Computed values

Within r²SCAN+U shifted to the HSE06 gap, NaCa₂CeO₄ (I4/mmm, No. 139) is found to have a theoretical onset above band gap of 0.09 eV, an onset of direct absorption at 10 per μm of 6.39 eV, a direct absorption at 589 nm of 0.00 per μm and an efficiency of an ideal solar cell 0.5 μm thick by direct absorption of 9.2 %.
Within r²SCAN+U, HgPuV₂O₈ (C2/m, No. 12) is found to have an electrons per atom (filled shells, Hg 5d) of 9.7, a band centre from the valence band top (filled shells, Hg 5d) of -5.35 eV, an electrons per atom (filled shells, Pu 6d) of 1.3, a band centre from the valence band top (filled shells, Pu 6d) of -3.57 eV, an electrons per atom (filled shells, Pu 5f) of 4.7 and a band centre from the valence band top (filled shells, Pu 5f) of -1.36 eV.
ScRu₂RhGa₄ (R3̄m, No. 166) was studied in r²SCAN, where its mean interband ε2 from 800 to 2500 nm equals 22.
Within r²SCAN, Y₁₀Ga₃Te₃ (P6̄2m, No. 189) is found to have an interband ε2 (0.5 eV) of 57, an interband ε2 (0.75 eV) of 36, an interband ε2 (1 eV) of 24, an interband ε2 (1.25 eV) of 20, an interband ε2 (1.5 eV) of 22 and an interband ε2 (2 eV) of 16.
Within r²SCAN, Mg₂Rh₂In (Immm, No. 71) is found to have an interband ε2 (0.5 eV) of 33, an interband ε2 (0.75 eV) of 43, an interband ε2 (1 eV) of 31, an interband ε2 (1.25 eV) of 27, an interband ε2 (1.5 eV) of 21 and an interband ε2 (2 eV) of 16.
Within r²SCAN+rVV10, C₃H₆BiI₂NS₂ (C2/c, No. 15) is found to have a formation energy of -0.20 eV per atom.
Within r²SCAN, Chevrel LiMo₆Se₈ is found to have a bulk modulus of 45 GPa.
Within r²SCAN shifted to the HSE06 gap, Ag₃ReCl₂F₆ (C2/m, No. 12) is found to have a refractive index at long wavelengths of 1.94, an electronic permittivity of 3.75, a refractive index at 589 nm of 1.96, a birefringence at long wavelengths of 0.233, a birefringence at 589 nm of 0.621 and an onset of direct absorption at 1 per μm of 1.48 eV.